Calculated properties

When a C atom (in C2H5; bonded to 2 H and C, and to 3 Cu of the surface) of the adsorbed product of the step ZnEt* → Zn* + Et* (earlier: ZnEt2 dissociates at its bond to Et) on adsorbate-free Cu(111) (θ = 1.14 nm⁻²) is calculated with r²SCAN ΔSCF on r²SCAN+rVV10 geometries (remark: not checked against measurements; the product may have lower forms), the core-level C 1s binding-energy shift (relative to C bonded to 3 H and C in gaseous ZnEt2, after adding the adsorbate-free surface's work function) is -1.83 eV, the initial-state part of the C 1s shift (relative to C bonded to 3 H and C in gaseous ZnEt2, after adding the adsorbate-free surface's work function) is 1.85 eV and the final-state (screening) part of the C 1s shift (relative to C bonded to 3 H and C in gaseous ZnEt2, after adding the adsorbate-free surface's work function) is -3.68 eV.

We ran DFT-r2SCAN on interstitial H near the interface of SiO2 on Si0.5Ge0.5(001) strained to Si (0.4 Å into the amorphous SiO2 from interface 2, bonded to 1 Si at charge +1, bonded to 1 Si at charge -1) (remark: one site in one model; includes a wider rearrangement of the stack; its rebonding leaves an atom further out short of a bond; its depth differs with its charge; the same calculation in HSE06 missed its lab check) and found that its effective correlation energy U (charge 0) is 0.28 eV.

When Co_Ga in beta-Ga2O3 (6-coordinate Ga site, mean Ga–O bond length 2.00 Å, spin-only moments 2 μB (charge 0) and 3 μB (charge -1), charge 0 in a higher-lying local minimum) is calculated with DFT-HSE06 (remark: a lower electronic state was found; such energies were too low in their lab check), the vertical emission energy if radiative (electron capture at charge 0) is 0.80 eV and the vertical photoionization energy (electron release from charge -1) is 3.19 eV.

When the reaction CH3N(CH3)CH2CH2NCH2* → CH3N(CH3)CH2CH2N* + CH2* on Co/Si-terminated CoSi2(110) is calculated with RPBE//rev-vdW-DF2 (remark: not checked against measurements), the reaction energy (each species adsorbed separately) is -0.87 eV.

When Al-doped m-Hf0.5Zr0.5O2 (P21/c), 12.5 cat% Al, with 3.12% compensating O vacancies (film constrained in plane to the (111) net of the polar phase, biaxially strained by 0%, own lowest-energy orientation, alloy modeled by one Hf14Zr14Al4O62 SQS) is calculated with HSE06 on r²SCAN+rVV10 geometries (remark: not checked against measurements; the polar phase is strongly distorted; a more distorted form of the stress-free polar phase is lower; the monoclinic phase is strongly distorted), the highest filled level relative to the polar Pca21 film's (aligned at the anions) is 0.11 eV and the lowest empty level relative to the polar Pca21 film's (aligned at the anions) is 0.36 eV.

When the reaction in which H2O2 in water oxidizes the indium–phosphorus bond of the InP model cluster In(OH)2(H2O)-PH2 (1 extra explicit H2O, etchant concentration 1 mol/L, multi-step oxidative route) is calculated with LC-ωPBE-D3(BJ)/SMD//B3LYP-D4 (remark: this method missed its lab check; includes the metal's uptake of water; the metal may hold too few waters), the Gibbs energy of the fourth transition state relative to the separated reactants (In-P breaks, 25 °C) is -280.6 kJ/mol and the Gibbs energy of the product complex relative to the separated reactants (25 °C) is -307.7 kJ/mol.

We ran r²SCAN with half a core hole on an O atom (of a hydroxyl; neighbours Zn at 2.11 Å (which has 4 O), In at 2.35 Å (6 O), In at 2.44 Å (6 O); H at 0.972 Å; 0.97 Å from the defect) at interstitial H (charge +1; as a hydroxyl; nearest metals Zn at 2.4 Å, In at 2.8 Å, In at 2.8 Å, In at 2.9 Å and In at 3.2 Å) in amorphous In-Zn oxide (In:Zn = 2:1) (1 eV broadening, energy scale calibrated to ZnO's measured peak) (remark: such values missed their lab check; a learned potential made the glass) and found that its onset of the O K-edge absorption (where the cross-section reaches 0.25 Mb) is 533.39 eV, its centroid of the O K-edge absorption (over 528 to 548 eV) is 539.55 eV, its peak energy of the O K-edge absorption (1st of 2 peaks) is 536.0 eV and its peak energy of the O K-edge absorption (2nd of 2 peaks) is 540.4 eV.

We ran r²SCAN+rVV10 on the etch step (*O)SiF3 + H(g) → *O• + SiHF3(g) (H• breaking the last Si-O back bond, from the Si side; once the site has reacted with 1 HF) on (0001) face of alpha-quartz SiO2 bearing 9.7 fluorine atoms per square nanometer (simulation cell of 1.44 nm²) (remark: charges from the smooth valence density) and found that its Bader charge of the reacting O atom at the transition state is -1.19 e, its Bader charge of the reacting Si atom at the transition state is 3.19 e and its Bader charge of the reacting H atom at the transition state is -0.53 e.

We ran PBEsol (partly with r²SCAN force constants) + T-matrix and Boltzmann transport on K_In in GaInO4Zn in No. 160 (orientationally averaged, ordered configuration, 1×10²⁰ cm⁻³ defects in the -2 charge state, without scattering by free carriers) (remark: the same calculation in r2SCAN missed its lab check on dopants that give free carriers; the defect's scattering is probably a little low; the real, disordered material conducts heat much less well) and found that its lattice thermal conductivity at 300 K (with only the defect's force-constant change) is 18.5 W/(m K).

When the reaction Ir(EtCp)(chd)* → Ir(cyclo[CH2CHCHCHCHCH])(EtCp)* + H* on Ir(211) precovered with 1.6 (EtCp) per nm² (1.82 nm² cell, chd: 1,3-cyclohexadiene) is calculated with harmonic transition-state theory on optB88-vdW//rev-vdW-DF2 (remark: the same calculation in rev-vdW-DF2 missed its lab check on clean surfaces' barriers; may be too fast, as any rise to the separated fragments isn't counted), the log10 of the reaction probability per collision from the gas (300 °C, if the layer doesn't block it) is 0.0.

We ran r²SCAN+rVV10//rev-vdW-DF2 on N2H4* → NH2NH* + H* on Ru(10-15) at a DMBD precoverage of 1.2 nm⁻² (1.69 nm² cell, dmbd: 2,3-dimethylbutadiene) (remark: the same calculation in rev-vdW-DF2 missed its lab check on clean surfaces' barriers; the clean surface's cell may differ in width) and found that its energy of the transition state less that on the clean surface, both relative to the gas is 0.12 eV.

We ran DD-PBE0 on HSE06 geometries on Cu on B's site in BN in F-43m (charge 0, spin 1, about C2v symmetry, nucleus: N with 3 B at 1.49 to 1.53 Å and 1 Cu at 1.79 Å, 1.79 Å from the atom with the most spin, mean of 2 alike) and found that its isotropic ¹⁴N hyperfine coupling a is 2.99 MHz, its axial ¹⁴N hyperfine coupling b (A∥ = a + 2b) is 3.48 MHz, its quadrupole coupling eQVzz/h of ¹⁴N is -1.53 MHz and its net spin on the atom (in its Voronoi cell) is 0.130 electrons.

We ran DD-PBE0 on HSE06 geometries on the V_O-W_Hf associate in ordered Hf0.5Zr0.5O2 in No. 7 (polar orthorhombic phase, Hf and Zr in alternate (001) planes, charge +1, spin 1/2, on the O site with 2 Hf and 2 Zr at a mean 2.19 Å, about C1 symmetry, nucleus: Zr with 6 O at 2.03 to 2.34 Å, 3.35 Å from the atom with the most spin) (remark: hardly checked against measurements for such a metal; the isotropic part is numerically unsure by about 3 MHz; the isotropic part lacks core polarization) and found that its isotropic ⁹¹Zr hyperfine coupling a is 6.53 MHz.

We ran PBEsol at r²SCAN's lattice on the P_Te-P_Te associate in sphalerite-type CdTe (charge +1, C2v symmetry, local vibrational mode: the 3rd highest of 5, shared by the defect's P and P) and found that its harmonic wavenumber (64-site cell, one k-point) is 245 cm-1.

We ran ωB97M-V/SMD//B3LYP-D4 on the first transition state in the aqueous oxidation of the Si-H bond of SiH2(GeH3)-H (a cluster model of SiGe) by H2O2 with F⁻ (3 further explicit waters, etchant at 1 mol/L, its parts already together, multistep oxidation; at this point: Si-O forms and 2 H transfers) and found that its Si-H Wiberg bond order (bond to the leaving group) is 0.85, its intrinsic atomic orbital charge on the central Si is 0.50 e, its intrinsic atomic orbital charge on the leaving H is -0.23 e and its Si-O Wiberg bond order (forming bond) is 0.18.

We ran r²SCAN+rVV10 on 4H-SiC(11-20) with 18.6 F per nm² adsorbed onto the initially bare surface (surface area of 1.07 nm² per cell) (remark: a rebuilt layer, which a real surface needn't reach) and found that its mean Bader charge before the modification (surface Si bonded to 1 F of the added atoms) is 2.85 e, its mean Bader charge after the modification (surface Si bonded to 1 F of the added atoms) is 3.02 e, its mean length of the intact back bonds to C before the modification (surface Si bonded to 1 F of the added atoms) is 1.858 Å and its mean length of the intact back bonds to C after the modification (surface Si bonded to 1 F of the added atoms) is 1.874 Å.

When Ru on Ga's site in zinc-blende GaAs in F-43m (in its lowest form at each charge) is calculated with DFT-HSE06, the transition level above valence band (+1/0) is 0.67 eV, the pressure coefficient of the transition level's height above the valence band (+1/0) is -4 meV/GPa and the pressure coefficient of the transition level's depth below the conduction band (+1/0) is 121 meV/GPa.

When P_O in ordered Mg0.5Zn0.5O in No. 26 (ordered alloy, lattice site 2a, coordination shell Mg ×2, Zn ×2 at avg. 1.98 Å) is calculated with DFT-HSE06 (remark: the host's gap may be too narrow; not checked against measurements), the transition level above valence band (0/-1) is 2.75 eV and the transition level below conduction band (0/-1) is 1.11 eV.

When an O atom (bonded to 2 In and 2 Zn; 3.33 Å from the defect) at an O vacancy (charge +2; the missing O was bonded to 4 Zn; nearest metals Zn at 2.2 Å, Zn at 2.5 Å, Zn at 2.6 Å, Ga at 3.3 Å and Ga at 3.6 Å) in amorphous multicomponent oxide with In, Ga and Zn cations in a mole ratio of 1:1:2 is calculated with HSE06 on r²SCAN geometries (remark: such values missed their lab check; a learned potential made the glass), the quadrupole coupling C_Q of ¹⁷O is -2.40 MHz.

We ran DFT-r2SCAN on an In atom (bonded to 6 O; 3.31 Å from the defect) at an O vacancy (charge +2; the missing O was bonded to 2 In and 2 Zn; nearest metals In at 2.1 Å, Zn at 2.4 Å, In at 2.5 Å, Zn at 2.7 Å and Zn at 2.9 Å) in amorphous multicomponent oxide with In, Ga and Zn cations in a mole ratio of 5:1:3 (remark: such values missed their lab check, which had only other elements; a learned potential made the glass; includes a lasting rearrangement of the glass) and found that its quadrupole coupling C_Q of ¹¹⁵In is -170 MHz and its field-gradient asymmetry η is 0.87.

When the protolytic elimination of H2 from SiH2I2 + PH3 to form PH2SiHI2 in the gas phase is calculated with transition-state theory with Eckart tunneling on r²SCAN-D4//ωB97X-D3(BJ) (remark: the same calculation in ωB97M-V missed its lab check on rates), the log10 of the rate constant in cm³ molecule⁻¹ s⁻¹ (100 °C, high-pressure limit) is -40.0, the log10 of the rate constant in cm³ molecule⁻¹ s⁻¹ (200 °C, high-pressure limit) is -34.7, the log10 of the rate constant in cm³ molecule⁻¹ s⁻¹ (300 °C, high-pressure limit) is -31.0 and the log10 of the rate constant in cm³ molecule⁻¹ s⁻¹ (400 °C, high-pressure limit) is -28.4.

We ran DFT-r2SCAN on O2Ti in No. 141 (anatase, shearing (011) planes in the [100] direction, other stresses allowed to relax) and found that its volume change (at 14.9% shear strain) is -0.5 %, its volume change (at 15.3% shear strain) is -0.7 %, its volume change (at 15.8% shear strain) is -5.9 % and its volume change (at 17.5% shear strain) is -6.3 %.

When NaCl-type GaN with 4.17% Zn and 4.17% Ge substitution on the cation sublattice (zero stress, one Ga44Zn2Ge2N48 special quasirandom structure (SQS)) is calculated with HSE06 on r²SCAN+rVV10 geometries (remark: this method missed its lab check), the calculated band gap (counting any defect levels) is 1.59 eV.

When CO2_ad on the Si termination of tetragonal MoSi2(112) already bearing O adatoms at an areal density of 7.3 nm⁻² (in-plane cell area 1.24 nm²) is calculated with rev-vdW-DF2 (remark: the surface itself rearranges; the layer rearranges into a lower form than its reference; the layer has a lower arrangement that the search missed; may include a further rebuilding of the surface), the shortest bond from adsorbate C to surface Mo is 2.13 Å, the shortest bond from adsorbate C to surface Si is 2.28 Å and the longest O-C bond length within the adsorbate is 1.35 Å.

When a C atom (in C10H9Ni; bonded to H and 2 C, and to 3 Mo of the surface) of reacted NiCp2 (split into C10H9Ni (on Mo) and H (on Mo)) on adsorbate-free Mo(110) (θ = 0.89 nm⁻²) is calculated with RPBE ΔSCF on r²SCAN+rVV10 geometries (remark: its lab check passed, but had no case like this; other products may be lower), the core-level C 1s binding energy (from the Fermi level, calibrated to one measured line) is 284.51 eV.

When polar orthorhombic (Pca21) Hf0.5Zr0.5O2 with Sr on 3.12% of the cation sites and compensating vacancies on 1.56% of the O sites (film constrained in plane to the (111) net of the polar phase, biaxially strained by -1%, own lowest-energy orientation, alloy modeled by one Zr16Hf15SrO63 SQS) is calculated with r²SCAN+rVV10, the mean Bader charge of Sr is 1.59 e, the mean Bader charge of Hf is 2.72 e, the mean Bader charge of Zr is 2.68 e and the mean Bader charge of O is -1.35 e.

When a Ga atom (neighbours O at 1.82, 1.84 and 1.89 Å; H at 1.58 Å; nearest metal Ga at 2.98 Å; 1.58 Å from the defect) at an O vacancy holding two H (charge +2; as one H on metal and a hydroxyl; the missing O was bonded to 2 In and 1 Ga; nearest metals Ga at 1.8 Å, In at 2.3 Å, In at 2.9 Å, In at 3.7 Å and Ga at 3.7 Å) in In-Ga-O in the amorphous phase (In:Ga at. ratio 1:1) is calculated with r²SCAN ΔSCF (remark: not checked against measurements; a learned potential made the glass; without the cell's charged background, about 0.2 eV higher per unit of positive charge), the core-level Ga 2p binding-energy shift (relative to its element's mean in the defect-free film) is 0.14 eV.

We ran DFT-PBEsol on randomly distributed Mo_Hf substitutional defects in HfN in No. 225 (defect-to-lattice-site ratio 12.0:100, corresponding to 24% of the hafnium positions) and found that its shortest distance from Mo to the nearest Mo is 2.74 Å, its shortest distance from Mo to the nearest Hf is 2.81 Å, its shortest distance from Mo to the nearest N is 2.09 Å, its shortest distance from Hf to the nearest Hf is 2.98 Å, its shortest distance from Hf to the nearest N is 2.10 Å and its shortest distance from N to the nearest N is 2.90 Å.

We ran DFT-r2SCAN on the V_C-S_C associate in C in No. 227 (lowest-energy configuration for each charge state) and found that its transition level above valence band (0/-1) is 3.02 eV, its pressure coefficient of the transition level's height above the valence band (0/-1) is 10 meV/GPa and its pressure coefficient of the transition level's depth below the conduction band (0/-1) is -5 meV/GPa.

When an H atom (of a hydroxyl; nearest O at 0.994 and 1.79 Å; its O has Zn at 2.07 Å (which has 4 O), In at 2.14 Å (5 O)) at interstitial H (charge -1; as a hydroxyl; nearest metals Zn at 2.5 Å, In at 2.6 Å, In at 2.9 Å, In at 2.9 Å and In at 3.0 Å) in amorphous In-Zn oxide (In:Zn = 5:1) is calculated with HSE06 on r²SCAN geometries (remark: such values missed their lab check, which had only other elements; a learned potential made the glass; it may ionize in a larger cell; metals trap two of the electrons, and in HSE06 such forms are almost never as stable as charge +1), the quadrupole coupling C_Q of ²H is 0.212 MHz and the field-gradient asymmetry η is 0.08.

We ran rev-vdW-DF2//r²SCAN+rVV10 on the etch step I(g) → I (on its neighbour Ge), with the surface's Ge-Ge parted (the first reaction of I• near the Ge-Ge back bond of (*Ge)GeI3; once the site has reacted with 2 HI) on Ge(111) capped by a monolayer of H, one on each topmost Ge (surface area of 1.25 nm² per cell) (remark: r2SCAN+rVV10 missed its lab check on barriers; a barrierless path may exist; another bond may react more easily; its electronic state is in doubt; semilocal DFT tends to lower or remove radicals' barriers) and found that its activation barrier (from the adsorbed state) is 0.01 eV and its reverse barrier is 0.77 eV.

When a C atom (in CH3; bonded to 3 H, and to Pd of the surface) of the adsorbed product of the step AlMe3 → AlMe2* + Me* on bare Pd(111) (coverage 0.95 per nm²) is calculated with PBEsol ΔSCF on r²SCAN+rVV10 geometries (remark: its lab check passed, but had no case like this; the product may have lower forms), the core-level C 1s binding energy (from the Fermi level, calibrated to one measured line) is 283.02 eV.